compound; symmetry; case; theory; remark; result
monoclinic VSnS4; P2/m, monoclinic; biaxial ε_∥ = +1.5%, (100) plane; PBE+D3(BJ); not the ground state; "distance from V to its farthest first-shell neighbor 2.404 Å; out-of-plane strain normal to (100) -1.422 %"
orthorhombic NbV2Si6; C222, orthorhombic; -; PBEsol; -; distance from V to its farthest first-shell neighbor 2.722 Å
monoclinic TaVMoO8; Cm, monoclinic; ε_[001] = +1%, uniaxial; r²SCAN; -; "distance from V to its farthest first-shell neighbor 1.717 Å; average Poisson strain -0.195 %"
monoclinic TaVO5; P2/m, monoclinic; at 5 gigapascals; PBEsol; -; "distance from V to its farthest first-shell neighbor 2.129 Å; change in cell volume -4.678 %"
monoclinic Nb2TiVO8; Cm, monoclinic; biaxial ε_∥ = -1.6%, (001) plane; PBEsol; -; "distance from V to its farthest first-shell neighbor 2.215 Å; out-of-plane strain normal to (001) 1.247 %"
monoclinic Hf3VS8; P2/m, monoclinic; ε_[010] = -2%, uniaxial; PBE+D3(BJ); -; "distance from V to its farthest first-shell neighbor 2.429 Å; average Poisson strain 0.358 %"
monoclinic V3Mn3Sn2; Pm, monoclinic; ε_[010] = +1%, uniaxial; PBEsol; doubtful; "distance from V to its farthest first-shell neighbor 3.067 Å; average Poisson strain -0.281 %"
orthorhombic V2NbMoO8; Cmmm, orthorhombic; ε_[001] = -0.8%, uniaxial; PBEsol; -; "distance from V to its farthest first-shell neighbor 1.951 Å; average Poisson strain 0.212 %"